Simulation summary

formula & symmetry & case & functional & remark & result \\
\hline
Zr2Co3Ga (10-12) & P63/mmc & - & RPBE & on (10−12), next to Co and Zr, at a higher saddle than the lowest, with the bond at 1.34 Å & N2 dissociation TS energy (RPBE) -0.06 eV \\
Y7In3O2 & Cmmm & (010) surface & RPBE & on (010), next to Y, at a higher saddle than the lowest, with the bond at 1.31 Å & N2 dissociation TS energy (RPBE) 0.79 eV \\
Y3SiTe2 (131) & C2/m & - & RPBE & on (131), next to Si and Y, at a higher saddle than the lowest, with the bond at 1.97 Å & N2 dissociation TS energy (RPBE) 1.05 eV \\
Sc3SiTe2 & C2/m & (131) surface & RPBE & on (131), next to Sc and Si, at a higher saddle than the lowest, with the bond at 1.88 Å & N2 dissociation TS energy (RPBE) 0.96 eV \\
HfCo3B2 (11-21) & P6/mmm & - & RPBE & on (11−21), next to Co and Hf, at a higher saddle than the lowest, with the bond at 1.23 Å & N2 dissociation TS energy (RPBE) 0.39 eV \\
UHf3C4 (001) & C2/m & - & RPBE & on (001), next to C, Hf and U & N2 dissociation TS energy (RPBE) 0.35 eV; final-state energy EFS for N2 dissociation (adjacent fragments, RPBE) -1.54 eV \\
La2RhCu2 (010) & Cmcm & - & RPBE & on (010), next to La and Rh, at a higher saddle than the lowest, with the bond at 1.33 Å & N2 dissociation TS energy (RPBE) 0.94 eV \\